Calculated properties

Formula, Space group, Method, Result, lab value
Hf3Zr3P2As2, Cm, r²SCAN, density 8.549 g/cm³; mean distance to the nearest neighbour 2.585 Å; lattice constant a 12.21 Å; lattice constant b 3.590 Å; lattice constant c 9.047 Å; β of the conventional cell 90.03 °, -
ordered Ga0.8Al0.2P0.6As0.4, F222, HSE, density 4.279 g/cm³; mean distance to the nearest neighbour 2.394 Å; mean distance from Ga to its 4 nearest neighbours 2.392 Å, -
Sr4AsP3F4, Cm, r²SCAN, density 4.196 g/cm³; mean distance to the nearest neighbour 2.408 Å; lattice constant a 8.425 Å; lattice constant b 8.027 Å; lattice constant c 7.268 Å; β of the conventional cell 106.8 °, -
V6Cr3MoAl2, I4mm, r²SCAN, density 6.387 g/cm³; mean distance to the nearest neighbour 2.531 Å; lattice constant a 4.256 Å; lattice constant c 17.56 Å; mean distance from Cr to its 8 nearest neighbours 2.540 Å; mean distance from Mo to its 8 nearest neighbours 2.558 Å, -
ordered Ta8Al0.5Ga0.5, C2/m, GGA-PBEsol, density 15.80 g/cm³; mean distance to the nearest neighbour 2.819 Å; lattice constant c 6.723 Å; mean distance from Al to its 8 nearest neighbours 2.827 Å; mean distance from Ga to its 8 nearest neighbours 2.820 Å, -
Cu4Ti2HfSi4, Imm2, r²SCAN, density 6.963 g/cm³; mean distance to the nearest neighbour 2.416 Å; lattice constant a 3.832 Å; lattice constant b 6.281 Å; lattice constant c 12.70 Å; mean distance from Hf to its 6 nearest neighbours 2.771 Å, -
Ga2IrV4Zr, I4/mmm, r²SCAN, density 8.965 g/cm³; mean distance to the nearest neighbour 2.635 Å; lattice constant a 4.577 Å; lattice constant c 11.08 Å; mean distance from Zr to its 14 nearest neighbours 2.881 Å; mean distance from V to its 14 nearest neighbours 2.850 Å, -
NiCoPt5Fe3, Pm, r²SCAN, density 15.30 g/cm³; mean distance to the nearest neighbour 2.650 Å; lattice constant a 6.069 Å; lattice constant b 3.687 Å; lattice constant c 6.114 Å; β of the conventional cell 90.22 °, -
La4Pt2Pd2As3P, Imm2, r²SCAN, density 8.826 g/cm³; mean distance to the nearest neighbour 2.721 Å; lattice constant a 4.354 Å; lattice constant b 16.18 Å; lattice constant c 7.553 Å; mean distance from P to its 3 nearest neighbours 2.460 Å, -
PbCs4Ge3Sb4, Cm, HSE, density 5.233 g/cm³; mean distance to the nearest neighbour 3.110 Å; lattice constant a 29.13 Å; lattice constant b 4.339 Å; lattice constant c 7.502 Å; β of the conventional cell 104.9 °, -
ScCaRaSbO6, F-43m, HSE, density 6.477 g/cm³; mean distance to the nearest neighbour 2.174 Å; lattice constant a 8.155 Å; mean distance from Ra to its 12 nearest neighbours 2.884 Å; mean distance from Ca to its 12 nearest neighbours 2.884 Å, -
Pt3S3TeSe2, Cm, r2SCAN+D3(BJ), density 8.556 g/cm³; mean distance to the nearest neighbour 2.443 Å; lattice constant a 12.28 Å; lattice constant b 3.684 Å; lattice constant c 8.423 Å; β of the conventional cell 100.0 °, -
CdS, P42/mnm, r²SCAN, density 4.486 g/cm³; lattice constant a 7.134 Å; lattice constant c 4.203 Å; mean distance from Cd to its 4 nearest neighbours 2.552 Å, CdS (P63mc): density 4.82 g/cm³ (300 K)
SrCaMg8Ge6, I4/mmm, r²SCAN, density 3.534 g/cm³; mean distance to the nearest neighbour 2.765 Å; lattice constant a 6.370 Å; lattice constant c 17.55 Å; mean distance from Sr to its 16 nearest neighbours 3.507 Å; mean distance from Ca to its 16 nearest neighbours 3.503 Å, -
Ni5Co6, P-1, GGA-PBEsol, density 9.403 g/cm³; mean distance to the nearest neighbour 2.431 Å; lattice constant a 4.236 Å; lattice constant b 5.484 Å; lattice constant c 5.496 Å; mean distance from Co to its 12 nearest neighbours 2.449 Å, -
V6MoMn, Cmmm, r²SCAN, density 7.214 g/cm³; mean distance to the nearest neighbour 2.544 Å; lattice constant a 5.929 Å; lattice constant b 11.96 Å; lattice constant c 2.963 Å; mean distance from V to its 14 nearest neighbours 2.749 Å, -
Ba2CaLa3Ge3Sn3, C2, r²SCAN, density 5.751 g/cm³; mean distance to the nearest neighbour 3.044 Å; lattice constant a 9.943 Å; lattice constant b 11.92 Å; lattice constant c 6.514 Å; β of the conventional cell 102.4 °, -
Cs2AgAuBr2Cl4, Fmmm, r²SCAN, density 4.630 g/cm³; mean distance to the nearest neighbour 2.667 Å; lattice constant a 10.43 Å; lattice constant b 10.67 Å; lattice constant c 11.24 Å; mean distance from Cl to its nearest neighbour 2.363 Å, -
ordered Hf3.5Ti0.5Mo3, Pm, r²SCAN, density 12.01 g/cm³; mean distance to the nearest neighbour 2.777 Å; lattice constant a 7.563 Å; lattice constant b 4.594 Å; lattice constant c 7.963 Å; β of the conventional cell 110.5 °, -
AuAgTa3, I4mm, r²SCAN, density 16.07 g/cm³; mean distance to the nearest neighbour 2.827 Å; mean distance from Ag to its 14 nearest neighbours 3.027 Å; mean distance from Au to its 14 nearest neighbours 3.023 Å, -
Ga2ZnCu2Se3S2, Cm, r²SCAN, density 5.085 g/cm³; mean distance to the nearest neighbour 2.323 Å; lattice constant a 20.04 Å; lattice constant b 3.887 Å; lattice constant c 5.517 Å; β of the conventional cell 105.9 °, -
ordered In0.25Al0.5Ga0.25P0.75As0.25, Pm, HSE, density 3.794 g/cm³; mean distance to the nearest neighbour 2.396 Å; lattice constant a 6.529 Å; lattice constant b 3.966 Å; lattice constant c 6.870 Å; β of the conventional cell 90.03 °, -
SrMoWS6, C2, r²SCAN, density 4.343 g/cm³; mean distance to the nearest neighbour 2.395 Å; mean distance from W to its 7 nearest neighbours 2.463 Å; mean distance from Mo to its 7 nearest neighbours 2.472 Å, -
Hg4Po3Te, Pm-3m, r²SCAN, density 10.79 g/cm³; mean distance to the nearest neighbour 3.106 Å; lattice constant a 6.211 Å; mean distance from Po to its 6 nearest neighbours 3.106 Å; mean distance from Te to its 6 nearest neighbours 3.106 Å, -
PdTa5, Cmmm, r²SCAN, density 16.03 g/cm³; mean distance to the nearest neighbour 2.791 Å; lattice constant a 4.679 Å; lattice constant b 13.52 Å; lattice constant c 3.312 Å; mean distance from Ta to its 8 nearest neighbours 2.830 Å, -
PtK2I4, P4/mmm, GGA-PBEsol, density 4.515 g/cm³; mean distance to the nearest neighbour 2.896 Å; lattice constant a 7.889 Å; lattice constant c 4.614 Å; mean distance from I to its nearest neighbour 2.604 Å, -
CuMn2GeO6, R3, r²SCAN, density 5.709 g/cm³; mean distance to the nearest neighbour 1.912 Å; lattice constant a 4.983 Å; lattice constant c 13.88 Å; mean distance from Mn to its 6 nearest neighbours 2.003 Å, -
ordered Ba0.5Sr1.5SnO4, Amm2, HSE, density 5.963 g/cm³; mean distance to the nearest neighbour 2.165 Å; lattice constant a 5.777 Å; lattice constant b 5.777 Å; lattice constant c 12.78 Å; mean distance from Ba to its 9 nearest neighbours 2.819 Å, -
NbRbI4Cl2, P-1, GGA-PBEsol, density 4.501 g/cm³; mean distance to the nearest neighbour 2.687 Å; lattice constant a 6.214 Å; lattice constant b 6.922 Å; lattice constant c 7.069 Å; mean distance from Cl to its nearest neighbour 2.342 Å, -
NiSrBaSbO6, F-43m, r²SCAN, density 6.678 g/cm³; mean distance to the nearest neighbour 2.137 Å; lattice constant a 7.930 Å; mean distance from Ba to its 12 nearest neighbours 2.804 Å; mean distance from Sr to its 12 nearest neighbours 2.804 Å, -
In2ZnPdIr2Hf3, Amm2, r²SCAN, density 13.57 g/cm³; mean distance to the nearest neighbour 2.688 Å; lattice constant a 3.249 Å; lattice constant b 13.10 Å; lattice constant c 7.594 Å; mean distance from Hf to its 13 nearest neighbours 3.025 Å, -
Al8Pt2Rh3Co, Cm, r²SCAN, density 7.986 g/cm³; mean distance to the nearest neighbour 2.480 Å; lattice constant a 13.65 Å; lattice constant b 4.165 Å; lattice constant c 7.235 Å; β of the conventional cell 100.1 °, -